Calculated properties

Ca2YCu2 (space group P4/mbm), Mn atom occupying a Cu lattice site, 1 in 12 / DFT-r2SCAN / density of states within about 0.4 eV of the Fermi energy: 0.715 states/eV per atom / DOS spin polarization near EF: -4.32 % / largest atomic spin magnetic moment: 4.119 μB
AgCu2AuSn2 (space group C2/c), Mg atom occupying an Ag lattice site, 1 in 6 / DFT-r2SCAN / density of states within about 0.4 eV of the Fermi energy: 0.324 states/eV per atom
NiCuSn2 (space group P-3m1) / HISS / density of states within about 0.4 eV of the Fermi energy: 0.291 states/eV per atom
δ-Al3Ni2, Li atom occupying a Ni lattice site, 1 in 12 / DFT-PBEsol / density of states within about 0.4 eV of the Fermi energy: 0.285 states/eV per atom